Computed values

Task: estimate the r2SCAN result for ZrTiPb [I4/mmm].
Answer: volume 22 Å³ per atom

Task: estimate the r2SCAN result for ZrCrGe [P4/nmm].
Answer: volume 17 Å³ per atom